According to PBEsol, a neutral N vacancy (next to 4 Al, 1 Ga and 1 Sc) in ScGaAl6N8 (C2/m) (48-atom cell) has a mean outward NN displacement Δr around the defect of -0.007 angstrom and a largest atomic shift in the host crystal of 0.222 angstrom. At the PBEsol level, a neutral aluminum vacancy (V_Al) in Al2Ru (#123) (24-atom supercell) shows a mean outward NN displacement Δr around the defect of -0.050 angstrom and a largest atomic shift in the host crystal of 0.126 angstrom. According to PBE, a neutral oxygen vacancy (V_O) (next to 3 Ga and 1 Zn) in ordered ZnIn0.5Ga1.5O4 (#166) (28-atom supercell) has a mean outward NN displacement Δr around the defect of -0.021 angstrom and a largest atomic shift in the host crystal of 0.120 angstrom. According to PBEsol, neutral boron on the phosphorus site (B_P) (next to 3 B and 1 Ga) in GaBP2 (#156) (36-atom supercell) has a mean outward NN displacement Δr around the defect of -0.220 angstrom and a largest atomic shift in the host crystal of 0.333 angstrom. According to r2SCAN, a neutral lithium vacancy (V_Li) in Cu3Li (#139) (32-atom supercell) has a mean outward NN displacement Δr around the defect of -0.045 angstrom and a largest atomic shift in the host crystal of 0.046 angstrom. At the PBEsol level, a neutral lead vacancy (V_Pb) in rocksalt PbTe (#225) (32-atom supercell) shows a mean outward NN displacement Δr around the defect of 0.008 angstrom and a largest atomic shift in the host crystal of 0.040 angstrom. According to PBEsol, a neutral tellurium vacancy (V_Te) (site 3 of 6) in ordered Cd0.5Zn0.5Te (#156) (36-atom supercell) has a mean outward NN displacement Δr around the defect of -0.434 angstrom and a largest atomic shift in the host crystal of 0.720 angstrom. According to PBE+D3(BJ), a neutral zirconium vacancy (V_Zr) in ZrHf2S5Te (#156) (36-atom supercell) has a mean outward NN displacement Δr around the defect of -0.035 angstrom and a largest atomic shift in the host crystal of 1.535 angstrom. According to PBEsol, neutral zirconium on the hafnium site (Zr_Hf) (site 2 of 2) in MoZr3Hf2N6 (#6) (24-atom supercell) has a mean outward NN displacement Δr around the defect of 0.020 angstrom and a largest atomic shift in the host crystal of 0.022 angstrom. At the r2SCAN level, a neutral palladium vacancy (V_Pd) in PdK2Cl4 (#123) (28-atom supercell) shows a mean outward NN displacement Δr around the defect of 0.145 angstrom and a largest atomic shift in the host crystal of 0.170 angstrom. According to r2SCAN, a neutral hafnium vacancy (V_Hf) in HfCu2P2 (#164) (30-atom supercell) has a mean outward NN displacement Δr around the defect of -0.018 angstrom and a largest atomic shift in the host crystal of 0.051 angstrom. According to PBE, neutral lithium on the magnesium site (Li_Mg) in Mg2CaLi (#123) (32-atom supercell) has a mean outward NN displacement Δr around the defect of 0.004 angstrom and a largest atomic shift in the host crystal of 0.039 angstrom. According to PBE, a neutral aluminum vacancy (V_Al) in ordered Zn0.5Cd0.5Al2O4 (#216) (28-atom supercell) has a mean outward NN displacement Δr around the defect of 0.233 angstrom and a largest atomic shift in the host crystal of 0.302 angstrom. According to PBEsol, a neutral indium vacancy (V_In) in In2Sc5N7 (#12) (28-atom supercell) has a mean outward NN displacement Δr around the defect of 0.102 angstrom and a largest atomic shift in the host crystal of 0.121 angstrom. At the PBE level, a neutral boron vacancy (V_B) (site 2 of 5) in B5N2P2As (#8) (40-atom supercell) (remark: doubtful: the result may have an error that comes from the set-up or the analysis) shows a mean outward NN displacement Δr around the defect of 0.223 angstrom. According to PBE, a neutral silicon vacancy (V_Si) (site 3 of 4) in ordered Ge0.3Si0.7 (#5) (40-atom supercell) has a mean outward NN displacement Δr around the defect of -0.232 angstrom and a largest atomic shift in the host crystal of 0.327 angstrom. According to PBEsol, neutral titanium on the barium site (Ti_Ba) in tetragonal perovskite TiBaO3 (40-atom supercell) has a mean outward NN displacement Δr around the defect of -0.050 angstrom and a largest atomic shift in the host crystal of 0.192 angstrom. According to PBE, a neutral Al vacancy (site 3 of 4) in CuAl7 (R-3m) (32-atom cell) has a mean outward NN displacement Δr around the defect of -0.034 angstrom and a largest atomic shift in the host crystal of 0.074 angstrom. According to PBEsol, a neutral Sc vacancy in ScAl2As3 (P-6m2) (24-atom cell) has a mean outward NN displacement Δr around the defect of 0.021 angstrom and a largest atomic shift in the host crystal of 0.087 angstrom. At the PBEsol level, a neutral Se vacancy (next to 3 Cd and 1 Zn) in CdZn3S2Se2 (P3m1) (32-atom cell) shows a mean outward NN displacement Δr around the defect of -0.266 angstrom and a largest atomic shift in the host crystal of 0.556 angstrom. According to PBE, a neutral sulfur vacancy (V_S) (site 2 of 2) in ordered PbS0.5Se0.25Te0.25 (#10) (32-atom supercell) has a mean outward NN displacement Δr around the defect of -0.011 angstrom and a largest atomic shift in the host crystal of 0.043 angstrom. At the PBEsol level, a neutral boron vacancy (V_B) (next to 3 N) in B6PN5 (#157) (36-atom supercell) shows a mean outward NN displacement Δr around the defect of 0.297 angstrom and a largest atomic shift in the host crystal of 0.418 angstrom. At the PBEsol level, neutral cobalt on the iron site (Co_Fe) in alpha′-FeCo (32-atom supercell) shows a mean outward NN displacement Δr around the defect of 0.019 angstrom and a largest atomic shift in the host crystal of 0.029 angstrom. According to PBE+D3(BJ), a neutral Ti vacancy in TiSn2Se6 (P-3m1) (36-atom cell) has a mean outward NN displacement Δr around the defect of -0.082 angstrom and a largest atomic shift in the host crystal of 0.642 angstrom. According to PBE, a neutral Se vacancy in MgPbSeTe (R3m) (28-atom cell) has a mean outward NN displacement Δr around the defect of 0.366 angstrom and a largest atomic shift in the host crystal of 0.396 angstrom. According to PBEsol, a neutral Zr vacancy in ZrTiN2 (R-3m) (32-atom cell) has a mean outward NN displacement Δr around the defect of 0.057 angstrom and a largest atomic shift in the host crystal of 0.094 angstrom. At the PBEsol level, a neutral oxygen vacancy (V_O) (site 2 of 9) in rhombohedral Ca3SiO5 (27-atom supercell) shows a mean outward NN displacement Δr around the defect of -0.135 angstrom and a largest atomic shift in the host crystal of 0.305 angstrom. At the PBE+D3(BJ) level, a neutral sulfur vacancy (V_S) (site 4 of 4) in ordered Hf0.5Zr0.5S2 (#164) (36-atom supercell) shows a mean outward NN displacement Δr around the defect of 0.318 angstrom and a largest atomic shift in the host crystal of 0.338 angstrom. According to r2SCAN, a neutral germanium vacancy (V_Ge) (3-fold site) in SnSi4C3Ge2 (#156) (30-atom supercell) has a mean outward NN displacement Δr around the defect of -0.428 angstrom and a largest atomic shift in the host crystal of 0.464 angstrom. According to PBE+D3(BJ), a neutral hafnium vacancy (V_Hf) (site 1 of 4) in HfSSe (#156) (36-atom supercell) has a mean outward NN displacement Δr around the defect of -0.242 angstrom and a largest atomic shift in the host crystal of 0.949 angstrom. At the r2SCAN level, neutral lithium on the palladium site (Li_Pd) in full-Heusler Pd2LiGe (32-atom supercell) shows a mean outward NN displacement Δr around the defect of 0.007 angstrom and a largest atomic shift in the host crystal of 0.042 angstrom. At the PBE level, a neutral tantalum vacancy (V_Ta) (site 1 of 2) in Ta4ZrC5 (#12) (30-atom supercell) shows a mean outward NN displacement Δr around the defect of 0.037 angstrom and a largest atomic shift in the host crystal of 0.092 angstrom.